{"compound": "non-crystalline SiN:H (84 at.% Si, 8 at.% N and 8 at.% H, density 2.337 g/cm³)", "method": "r²SCAN+rVV10", "remark": "a learned potential made the glass; this method failed its lab check; its conductivities tend to be low", "Allen–Feldman κ at 100 K [W/(m K)]": 0.434, "Allen–Feldman κ at 150 K [W/(m K)]": 0.570, "Allen–Feldman κ at 200 K [W/(m K)]": 0.648, "Allen–Feldman κ at 250 K [W/(m K)]": 0.695, "Allen–Feldman κ at 400 K [W/(m K)]": 0.757, "Allen–Feldman κ at 500 K [W/(m K)]": 0.773}